First-principles data

Crystal & Space group & Functional & Remark & Magnetic moment [μB/atom] & expt. \\
\hline
Er2Tc3Os & P63/mmc & r2SCAN & 4f moments left out & 0.00 & - \\
YNi6Zn6 & Immm & r2SCAN & - & 0.00 & - \\
Mg3IrO6 & R3 & r2SCAN & the magnetic order is undecided & 0.00 & - \\
barium yttrium fluoride BaYF₅ & C2/c, #15 & r2SCAN & - & 0.00 & - \\
barium lead chloride Ba₃PbCl₈ & I4/mmm, #139 & r2SCAN & - & 0.00 & - \\
sapphire (Al₂O₃) & - & HSE06 & - & 0.00 & - \\
gillardite (Cu₃Ni(OH)₆Cl₂) & - & r2SCAN+U+rVV10 & - & 0.00 & - \\
Rb₃HTe & Pm3̄m, #221 & r2SCAN+rVV10 & - & 0.00 & - \\
beta-BiFeO3 & Pnma & r2SCAN+U & - & 0.00 & BiFeO3 (perovskite): saturation moment per atom 0.01 μB (in a saturating field, 5 K, weak ferromagnetism of canted antiferromagnet, epitaxial film, SQUID magnetometry) \\
hafnium titanium nitride Hf₂TiN₃ & P6₃/mmc, #194 & r2SCAN & - & 0.00 & - \\
niobium oxide NbO & Pm3̄m, #221 & r2SCAN & - & 0.00 & - \\
Mn₃OF₅ & C2/m, #12 & r2SCAN+U & - & 0.00 & - \\
C₂H₆Te₂ & C2/c, #15 & r2SCAN+D4 & - & 0.00 & - \\
P₂Se₅ & Fdd2, #43 & r2SCAN+rVV10 & - & 0.00 & - \\
MgBeSi2N4 & I-4 & r2SCAN & - & 0.00 & - \\
magnesium iron chromium oxide MgFeCr₄O₈ & F4̄3m, #216 & r2SCAN+U & the magnetic order is undecided & 0.14 & - \\
magnesium nickel germanide MgNi₃Ge₂ & P6₃/mmc, #194 & r2SCAN & - & 0.00 & - \\
Ca₃Si₂As₄ & P2₁/c, #14 & r2SCAN & - & 0.00 & - \\
BaGeSe₃ & Cmce, #64 & r2SCAN+rVV10 & - & 0.00 & - \\
DyNiSn & Pnma & r2SCAN & 4f moments left out & 0.00 & - \\
calcium aluminum arsenide CaAl₂As₂ & R3̄m, #166 & r2SCAN+rVV10 & - & 0.00 & - \\
Sr5Ti5O13 & P-1 & r2SCAN & - & 0.17 & - \\
cesium sodium aluminum fluoride Cs₂NaAlF₆ & Fm3̄m, #225 & r2SCAN & - & 0.00 & - \\
Cu2CdSnTeSe3 & Cm & r2SCAN+rVV10 & - & 0.00 & - \\
α-Cu₃V₂O₈ & P1̄, #2 & r2SCAN+U & - & 0.00 & - \\
GeTe₃ & P3m1, #156 & rev-vdW-DF2 & - & 0.00 & - \\
Ni4TiGeO8 & F-43m & r2SCANh & - & 0.00 & - \\
NiSc3AlS7 & P63 & r2SCAN & - & 0.00 & - \\
C₂Cl₄F₂ & C2/m, #12 & rev-vdW-DF2 & - & 0.00 & - \\
CuCd2InS4 & I-42m & r2SCAN & - & 0.00 & - \\
BaSrSi₄O₄N₄ & P1, #1 & HSE06 & - & 0.00 & - \\
CAsON₂S₂F₅ & P2₁/c, #14 & r2SCAN & - & 0.00 & - \\